the aqueous cleavage of the Si-Si bond of SiH2-SiH2 in the ring SiH2(SiH2)4 (a cluster model of amorphous silicon) by HF, 3 further explicit waters, etchant at 1 mol/L, direct path with no adduct; r2SCAN-D4/SMD//B3LYP-D4 (remark: this method missed its lab check; the change with temperature is unreliable); per-bond log10 TST rate (rate in s⁻¹) for 1 M etchant at T = 80 °C -3.7
the aqueous cleavage of the Ti-O bond of Ti(OH)3-OSi(OH)3 (a cluster model of a silicate of Ti) by H3PO4, 3 further explicit waters, etchant at 1 mol/L, a path on which the metal first binds the new group; LC-ωPBE-D3(BJ)/SMD//B3LYP-D4 (remark: this method missed its lab check; the change with temperature is unreliable; the metal has fewer neighbors than in many solids, so may react far more easily than its film; the metal may hold too few waters; ωB97M-V's barriers on metals are below measured ones; forms with a further bridge, which can be much lower, were left out); per-bond log10 TST rate (rate in s⁻¹) for 1 M etchant at T = 80 °C 6.5
aqueous Si-Ge oxidation by CH3CO3H (SiGe cluster model: Si(OH)F2-GeH3), multistep oxidation in 1 M etchant with 3 extra explicit solvent waters; LC-ωPBE-D3(BJ)/SMD//B3LYP-D4 (remark: this method missed its lab check; the change with temperature is unreliable; ωB97M-V's barriers for Ge and SiGe are far above those from measured etch rates); per-bond log10 TST rate (rate in s⁻¹) for 1 M etchant at T = 80 °C -0.9
the aqueous cleavage of the Sn-O bond of Sn(OH)3-OSn(OH)3 (a cluster model of SnO2) by HO2⁻ (keeping its O-O bond), 3 further explicit waters, etchant at 1 mol/L, a path on which the metal first binds the new group; LC-ωPBE-D3(BJ)/SMD//B3LYP-D4 (remark: this method missed its lab check; the change with temperature is unreliable; rough, as its top isn't a saddle; the metal has fewer neighbors than in many solids, so may react far more easily than its film; the metal may hold too few waters; ωB97M-V's barriers on metals are below measured ones; forms with a further bridge, which can be much lower, were left out); per-bond log10 TST rate (rate in s⁻¹) for 1 M etchant at T = 80 °C 6.1
OH⁻ attack on a Si(SiH3)2(OH)-GeH3 cluster representing SiGe with Si–Ge bond rupture in aqueous medium, microsolvated by 3 extra waters, 1 mol/L etchant, associative route; LC-ωPBE-D3(BJ)/SMD//B3LYP-D4 (remark: this method missed its lab check; the change with temperature is unreliable; ωB97M-V's barriers for Ge and SiGe are far above those from measured etch rates); per-bond log10 TST rate (rate in s⁻¹) for 1 M etchant at T = 80 °C 5.3
HO2⁻ cleavage of the Si–N bond in Si(NHSiH3)F2–NHSiH3 (Si3N4 cluster model) in aqueous solution, without O–O bond scission, microsolvated by 3 extra waters, 1 mol/L etchant, associative route; r2SCAN-D4/SMD//B3LYP-D4 (remark: this method missed its lab check; the change with temperature is unreliable; ωB97M-V's Si-N barriers are far below those from measured etch rates); per-bond log10 TST rate (rate in s⁻¹) for 1 M etchant at T = 80 °C 6.6
wet-chemical oxidation of silicon by an aqueous NH3/H2O2 mixture as modeled at the Si-Si bond of the SiH(SiH3)(OH)-SiH3 cluster, extra explicit H2O: 3, etchant: 1 M and preassociated, oxidation: multistep; PBE0-D3(BJ)/SMD//B3LYP-D4 (remark: this method missed its lab check; the change with temperature is unreliable); log10 of the pseudo-first-order Eyring rate constant per bond in s⁻¹ at 80 °C and 1 mol/L preassociated etchant 4.9
OH⁻ attack on a SiF3-N(CH3)SiH3 cluster representing SiCN with Si–N bond rupture in aqueous medium, microsolvated by 3 extra waters, 1 mol/L etchant, associative route; DLPNO-CCSD(T)/CBS//B3LYP-D4 plus ωB97M-V/SMD solvation (remark: this method missed its lab check; the change with temperature is unreliable; ωB97M-V's Si-N barriers are far below those from measured etch rates); per-bond log10 TST rate (rate in s⁻¹) for 1 M etchant at T = 80 °C 4.9
acid hydrolysis of the Si–N bond in the silicon nitride cluster model Si(OH)3-NHSiH3 by H3O⁺ in aqueous solution, 1 extra explicit H2O, 1 M etchant, associative mechanism; r2SCAN-D4/SMD//B3LYP-D4 (remark: this method missed its lab check; the change with temperature is unreliable; with so few waters the barrier may be far off; ωB97M-V's Si-N barriers are far below those from measured etch rates); per-bond log10 TST rate (rate in s⁻¹) for 1 M etchant at T = 80 °C 8.4; per-bond log10 TST rate (rate in s⁻¹) for 1 M etchant at T = 160 °C 7.7
ScCl2(H2O)–OSc(OH)2(H2O) + H2O (aqueous Sc–O cleavage, Sc2O3 cluster model), hydrolyzed in pure water, 3 more waters included explicitly; PBE0-D3(BJ)/SMD//B3LYP-D4 (remark: this method missed its lab check; the change with temperature is unreliable; the metal has fewer neighbors than in many solids, so may react far more easily than its film; the metal may hold too few waters; ωB97M-V's barriers on metals are below measured ones; forms with a further bridge, which can be much lower, were left out); per-bond log10 TST rate (rate in s⁻¹) in water alone at T = 80 °C 5.2; per-bond log10 TST rate (rate in s⁻¹) in water alone at T = 160 °C 6.4
the aqueous cleavage of the Si-N bond of Si(OSiH3)(NH2)2-NHSiH3 (a cluster model of silicon oxynitride) by OH⁻ with N(CH3)4⁺, 3 further explicit waters, etchant at 1 mol/L, its parts already together, associative path; ωB97M-V/C-PCM//B3LYP-D4 (remark: this method missed its lab check; the change with temperature is unreliable; probably overstates the barrier, as another protonated group would leave first; ωB97M-V's Si-N barriers are far below those from measured etch rates); log10 of the pseudo-first-order Eyring rate constant per bond in s⁻¹ at 80 °C and 1 mol/L preassociated etchant 2.6
breaking by HF in the presence of H3O⁺, in water, of the Si-Si bond of an edge SiH2-Si on a ten-atom silicon cage capped with H (a (100)-face cluster model of silicon), with 3 extra waters treated explicitly, 1 mol L⁻¹ preassembled etchant, direct pathway involving no adduct; ωB97M-V/C-PCM//B3LYP-D4 (remark: this method missed its lab check; the change with temperature is unreliable); log10 of the pseudo-first-order Eyring rate constant per bond in s⁻¹ at 80 °C and 1 mol/L preassociated etchant -11.0
Ge–Si bond cleavage in GeH(OH)2-SiH3 (a cluster model of SiGe) by aqueous F⁻ in the presence of NH4⁺, 3 additional explicit water molecules, 1 M preassociated etchant, associative pathway; ωB97M-V/C-PCM//B3LYP-D4 (remark: this method missed its lab check; the change with temperature is unreliable; ωB97M-V's barriers for Ge and SiGe are far above those from measured etch rates); log10 of the pseudo-first-order Eyring rate constant per bond in s⁻¹ at 80 °C and 1 mol/L preassociated etchant -8.1
OH⁻ attack on a Si(OSiH3)F2-OSiH3 cluster representing SiO2 with Si–O bond rupture in aqueous medium, microsolvated by 6 extra waters, 1 mol/L etchant, associative route; PBE0-D3(BJ)/SMD//B3LYP-D4 (remark: this method missed its lab check; the change with temperature is unreliable); per-bond log10 TST rate (rate in s⁻¹) for 1 M etchant at T = 80 °C 2.7
aqueous Ge–Si oxidation reaction between H2O2 and the GeH(OH)2–SiH3 molecular cluster model of SiGe, multistep oxidation in 1 M etchant with 3 extra explicit solvent waters; PBE0-D3(BJ)/SMD//B3LYP-D4 (remark: this method missed its lab check; the change with temperature is unreliable; ωB97M-V's barriers for Ge and SiGe are far above those from measured etch rates); per-bond log10 TST rate (rate in s⁻¹) for 1 M etchant at T = 80 °C -0.1
reaction of HF2⁻ with Si(OH)3-CH2F in water that breaks the Si-C bond (cluster model of an as-made or post-plasma low-k film), microsolvated by 3 extra waters, 1 mol/L etchant, associative route; ωB97M-V/C-PCM//B3LYP-D4 (remark: this method missed its lab check; the change with temperature is unreliable; B3LYP-D4 and ωB97M-V disagree, so the saddle may be misplaced); per-bond log10 TST rate (rate in s⁻¹) for 1 M etchant at T = 80 °C -8.8